DFT results

compound	symmetry	system	functional	remark	result
freestanding HfO2 membrane with (011) faces and 8 cation layers, derived from the polar oIII polymorph (Pca2_1)	-	polar axis c, with 1 × (O added as a peroxide) on each face per 37 Å² cell	LDA on r2SCAN+rVV10 geometries	not checked against measurements; includes the effect of the field from its faces' net charge; it may have no barrier to the lower form; rough, as the bare film leaves this phase; only metastable	energy change from the bare film (per O added as a peroxide, taking up O2, negative if favorable) 0.530 eV
interstitial H near the interface of SiO2 on Si(001)	-	7.1 Å into the Si from interface 1, bonded to 2 Si at charge +1, bonded to 1 Si at charge -1	TASK	one site in one model; its depth differs with its charge; the same calculation in HSE06 missed its lab check	transition level above valence band of Si (+1/-1) 0.65 eV
alpha-Si3N4	P31c	Cr_{i}, in the growth that favours it most, with chemical potentials relative to the elements of 0 eV for Cr	r2SCAN with HSE06 band edges	a lower state may be missing; not checked against measurements	formation energy with Fermi level at valence band top (charge +2) -2.41 eV; formation energy with Fermi level at valence band top (charge +1) -0.34 eV; formation energy with Fermi level at valence band top (charge 0) 5.11 eV; formation energy with Fermi level at valence band top (charge -1) 10.28 eV; formation energy with Fermi level at valence band top (charge -2) 15.77 eV; formation energy with Fermi level at valence band top (charge -3) 21.36 eV
the gas-phase protolysis Cu(iPr-amd) + CH3OH → Cu(CH3O) + HiPr-amd	-	HiPr-amd: N,N'-diisopropylacetamidine, iPr-amd: N,N'-diisopropylacetamidinate	ωB97X-D3(BJ)	-	activation entropy at 298 K and 1 bar (from separated reactants, singlet path) -186.8 J/(mol K); zero-point contribution to the activation enthalpy (from separated reactants, singlet path) -1.1 kJ/mol